First-principles data

r²SCAN predicts that Ca₃AgSn₁₂ intermetallic [P4/mmm] has a mean Bader basin volume (Ca) of 14.5 Å³, a mean Bader basin volume (Ag) of 21.3 Å³ and a mean Bader basin volume (Sn) of 29.7 Å³.